We ran HSE06 on r2SCAN geometries on a Ga atom (bonded to 5 O; 3.51 Å from the defect) at an O vacancy holding two H (charge 0; as two H on metals; the missing O was bonded to 3 In and 1 Zn; nearest metals In at 2.1 Å, In at 2.3 Å, Zn at 2.3 Å, In at 2.4 Å and Zn at 2.9 Å) in amorphous InGaZnO4 (remark: such values missed their lab check; a learned potential made the glass; includes a lasting rearrangement of the glass) and found that its ⁷¹Ga quadrupolar coupling constant C_Q is -20.0 MHz.